When post-perovskite iron sesquioxide (space group Cmcm, #63) (-2.4% (010) biaxial strain) is calculated with r2SCAN, the net magnetic moment μ is 1.95 μB/atom. Experiment gives unstrained Fe2O3 (γ, spinel with vacant octahedral sites, Fd-3m) a saturation moment per atom of 0.495 μB (per Fe8/3O4 formula unit). When Co2FeNiPd (space group P1, #1) is calculated with MS1 (remark: doubtful: the cells may be in different spin or electronic states, so their differences needn't come from the stated change), the net magnetic moment μ is 1.51 μB/atom. When O8V3W (space group Cmmm, #65) (+2% (001) biaxial strain) is calculated with LDA, the net magnetic moment μ is 0.39 μB/atom. When Co4Mn2Pt3 (space group C2/m, #12) (-2.4% (001) biaxial strain) is calculated with HSE06, the net magnetic moment μ is 1.86 μB/atom. When Au3ErLi2 (space group P4/mmm, #123) (in the LaLi2Au3 lattice) is calculated with r2SCAN, the net magnetic moment μ is 0.43 μB/atom. We ran PBEsol+SOC on CrPt3Se8 (space group C2/m, #12) and found that its net magnetic moment μ is 0.23 μB/atom. We ran PBEsol on Li14Mn2O9 (space group P-3, #147) and found that its net magnetic moment μ is 0.40 μB/atom. When Fe4Si4U (space group I4/m, #87) (+3.6% (001) biaxial strain) is calculated with PBEsol (remark: not the ground state), the net magnetic moment μ is 0.29 μB/atom. When Cs2FeSe2O6 (space group R-3m) is calculated with HSE06, the net magnetic moment μ is 0.36 μB/atom. We ran PBEsol on Fe4GaIn3Ir8 (space group Pm-3m, #221) and found that its net magnetic moment μ is 1.07 μB/atom. When CuCo4NiGa2 (space group R-3m) is calculated with r2SCAN, the net magnetic moment μ is 0.71 μB/atom. When CsTlMnCl4Br2 (space group I-4m2) is calculated with PBEsol, the net magnetic moment μ is 0.33 μB/atom. When Co4NiPd4 (space group I4/mmm, #139) is calculated with mBEEF, the net magnetic moment μ is 1.07 μB/atom. When AuCoRu6 (space group Pm-3, #200) (in the Ru6CoCu lattice) is calculated with r2SCAN (remark: doubtful), the net magnetic moment μ is 0.24 μB/atom. When PtS4V (space group Cm, #8) (FM configuration) is calculated with TASK, the net magnetic moment μ is 0.17 μB/atom. We ran BEEF-vdW on CoNi5Pd3Pt (space group Pm, #6) and found that its net magnetic moment μ is 0.64 μB/atom. When MgMn3Ni3Y5 (space group Imm2, #44) (in the MgSc5Mn3Ni3 lattice) is calculated with PBEsol, the net magnetic moment μ is 0.49 μB/atom. We ran PBEsol on Al5Co2Ir2Ni (space group P1, #1) (atomic ordering with Cm symmetry) and found that its net magnetic moment μ is 0.09 μB/atom. We ran r2SCAN on LiLa2FeO6 (space group R-3) (-0.75% uniaxial strain along [0001]) (remark: not the ground state) and found that its net magnetic moment μ is 0.30 μB/atom. We ran rSCAN on MnPd (space group P4/mmm, #123) (+1.5% [001] uniaxial strain) and found that its net magnetic moment μ is 0.00 μB/atom. We ran PBEsol on CuGa4MnSe8 (space group R3m) (+4.5% biaxial strain in the (0001) plane, other dimensions held) and found that its net magnetic moment μ is 0.27 μB/atom. We ran PBEsol on FeGa2HfMn (space group I-4m2, #119) and found that its net magnetic moment μ is 0.79 μB/atom. When AlCrF6 (space group P4/mmm, #123) (spin spiral, turn angle 120°) is calculated with PBEsol, the net magnetic moment μ is 0.00 μB/atom. We ran HSE06 on Fe4Ni3Pt (space group C2, #5) (+4.5% [100] uniaxial strain) and found that its net magnetic moment μ is 1.87 μB/atom.